Simulation summary

| crystal | symmetry | system | functional | remark | result |
|---|---|---|---|---|---|
| cubic yttrium oxide | - | defect pair of silicon incorporated on the yttrium sublattice and interstitial oxygen, charge +1, C1 symmetry, local vibrational mode: the 5th highest of 5 | DFT-r2SCAN | its lab check passed, but had no case like this; may lie within the host's longitudinal optical band | harmonic wavenumber 641 cm-1; harmonic wavenumber (³⁰Si in place of ²⁸Si at the defect's Si) 638 cm-1; harmonic wavenumber (¹⁸O in place of ¹⁶O at the defect's O) 636 cm-1 |
| AlN(10-10), with one OH on each top Al and one H on each top N | - | band of the O-H stretch of weakly hydrogen-bonded OH bonded to Al (3 modes per cell) at the reacting site before the step O-H* + Hf(NMe2)4 → O-Hf(NMe2)3* + HNMe2, 0.9 nm² cell | rev-vdW-DF2 | - | harmonic wavenumber (intensity-weighted mean) 3617 cm-1 |
| α-cristobalite SiO$_{2}$(101) surface with 4.9 single silanol groups per nm² | - | band of the O-H stretch of weakly hydrogen-bonded OH bonded to Si (the lower in wavenumber of 2 such; one mode per cell) at the reacting site after the step O-SiMe3* + MoO2Cl2 → O-MoO2Cl* + SiMe3Cl (earlier: SiMe3(NMe2) binds at O-H and loses NMe2 as HNMe2), A$_{cell}$ = 1.6 nm² | rev-vdW-DF2 | such values missed their lab check in r2SCAN+rVV10; the product may have lower forms | harmonic wavenumber 3613 cm-1 |
| α-quartz germanium dioxide | #152 | defect pair of aluminum incorporated on the germanium sublattice and phosphorus incorporated on the germanium sublattice, charge 0, C1 symmetry, local vibrational mode: the 2nd highest of 12, mainly a stretch of O-P | HSE06 at r²SCAN's lattice | its lab check passed, but had no case like this | harmonic wavenumber 1092 cm-1 |
| bare Mo(110) surface | - | band of the bend of CH bonded to two C and two Mo (mixed with the C-C stretch of CH bonded to two C and Mo; skeletal bend at CH bonded to two C and two Mo; the 2nd highest in wavenumber of 3 such; one mode per cell) at the reacting site after the step aniline → NHPh* + H* (aniline dissociates at a bond to H), A$_{cell}$ = 1.1 nm² | r²SCAN+rVV10 | such values missed their lab check in r2SCAN+rVV10; the product may have lower forms | harmonic wavenumber 885 cm-1 |
| α-gallium nitride | - | defect pair of lithium incorporated on the gallium sublattice and tin incorporated on the gallium sublattice, charge -1, Cs symmetry, local vibrational mode: the 3rd highest of 9, mostly of atoms other than the defect's Li | RPBE at r²SCAN's lattice | may lie within the host's longitudinal optical band | harmonic wavenumber 736 cm-1 |
| clean Si(111) surface in its 2×2 reconstruction with adatoms | - | band of the Si-H stretch of SiH bonded to two Cl and Si (one mode per cell) at the reacting site after the step SiH2Cl2(g) → SiHCl2* + H* (at an adatom and the nearest rest atom (bare Si and bare Si)), A$_{cell}$ = 1.5 nm² | DFT-PBEsol | the product may have lower forms | harmonic wavenumber 2150 cm-1 |
| bare buckled-dimer Ge(100)-p(2×2) surface | - | gain peak (mostly the antisymmetric C-H stretch of CH3 bonded to N) in the infrared difference spectrum (after less before, reacting groups only, field normal to the surface, 20 cm-1 line width) of the step Hf(NEtMe)4 → Hf(NEtMe)3* + NEtMe*, A$_{cell}$ = 1.3 nm² | r²SCAN+rVV10 | the product may have lower forms | harmonic wavenumber 3045 cm-1 |